{"formula": "CaNbO₂N", "sg": "Pmc2₁", "xc": "r²SCAN", "electronic permittivity": 6.31, "lowest optical vibration at Γ [cm⁻¹]": 104, "highest vibration at Γ, with the longitudinal shift [cm⁻¹]": 978}
{"formula": "Ir₂P", "sg": "Fm3̄m", "xc": "GGA-PBEsol", "phonon-limited resistivity at 300 K along the best direction, with spin-orbit coupling [μΩ cm]": 6.06, "ratio of the highest to the lowest resistivity by direction, with spin-orbit coupling": 1.00, "phonon-limited resistivity at 77 K by Ziman's formula, with spin-orbit coupling [μΩ cm]": 0.95, "rise of the phonon-limited resistivity with temperature at 300 K, with spin-orbit coupling [% per K]": 0.371, "Drude lifetime of the electrons at 300 K, with spin-orbit coupling [fs]": 15.5, "plasma energy in PBEsol, with spin-orbit coupling [eV]": 7.22}
{"formula": "sternbergite (AgFe₂S₃)", "sg": "Cmce", "xc": "r²SCAN", "largest atomic moment [μB]": 3.21, "magnetisation [T]": 0.00, "lead of parallel spins over the best other order [meV per magnetic atom]": -400}
{"formula": "Sc₃PtAu₂Si₂Sb", "sg": "Imm2", "case": "gap: HSE06", "xc": "Meep, on r²SCAN with the gap of HSE06", "mask's difference in best focus between two pitches [nm]": 6.2, "contrast of the mask's dense lines [%]": 95.6}